* rutile SnO2 (P42/mnm), Ir on Sn's site, charge +1, spin 1, about D2h symmetry, nucleus: Sn with 6 O at 2.05 to 2.15 Å, 3.73 Å from the atom with the most spin, mean of 4 alike: r2SCAN on HSE06 geometries (remark: the isotropic part lacks core polarization) ¹¹⁹Sn isotropic hyperfine parameter 2.58 MHz, ¹¹⁹Sn dipolar hyperfine coupling T (A∥ = a<sub>iso</sub> + 2T) -1.80 MHz
* diamond-cubic Ge (Fd-3m, #227), interstitial H complexed with a substitutional Sn impurity, at the measured lattice, charge 0, spin 1/2, about C3v symmetry, nucleus: Sn with 4 Ge at 2.60 to 2.84 Å, part of the defect and with the most spin: HSE (remark: this charge is never the stable one; sensitive to the k-mesh; rough, as it's sensitive to the k-mesh; the isotropic part lacks core polarization) ¹¹⁹Sn isotropic hyperfine parameter -2120 MHz, ¹¹⁹Sn dipolar hyperfine coupling T (A∥ = a<sub>iso</sub> + 2T) -252 MHz